Simulation summary

Within HSE06 hybrid DFT, a neutral Mg vacancy (6-fold site) in Mg5AuZn2 (Fmmm) (32-atom cell, from the pure elements) (remark: doubtful: it includes the strain energy of another functional's geometry) is found to have an E_f of 0.49 eV.

A (110) slab of tetragonal Hf3MnIr2 (#123) (9.2 Å film) was studied in HSE06 hybrid DFT (remark: doubtful: it includes the strain energy of another functional's geometry), where its surface energy per unit area equals 1.40 J/m².

Within r2SCAN meta-GGA, a neutral Al antisite on the P site (AlP) (next to 4 In) in monoclinic In6AlP2As5 (#8) (42-atom cell, from the pure elements) is found to have an E_f of 2.78 eV.

A neutral C interstitial in FeNi14Si (P4/mmm) (32-atom cell) was studied in r²SCAN+rVV10, where its density of states within about 0.4 eV of the Fermi energy equals 0.909 states/eV per atom, its near-EF spin polarization equals -57.26 %, its total spin moment per cell equals 20.21 μ_B and its largest local magnetic moment (spin contribution) equals 3.128 μ_B.

Within DFT (PBEsol), a (110) slab of cubic Ba2MgSeO6 (#225) (8.4 Å film) is found to have a theoretical bandgap of 0.92 eV.

Within r²SCAN+D4, a neutral I monovacancy (VI) (next to 1 I and 3 Sr) in triclinic SrI4 (#2) (30-atom cell) is found to have a total spin moment per cell of 1 μ_B and a largest local magnetic moment (spin contribution) of 0.432 μ_B.

A neutral O monovacancy (VO) (next to 3 Rh and 1 Zn) in rhombohedral MgRh3Zn2O8 (#166) (28-atom cell) was studied in r2SCAN meta-GGA, where its density of states within about 0.4 eV of the Fermi energy equals 0.466 states/eV per atom.

A neutral Ta antisite on the Fe site (TaFe) in cubic TiTaFeCo (#216) (32-atom cell, from the pure elements) was studied in DFT (PBEsol), where its E_f equals 1.21 eV.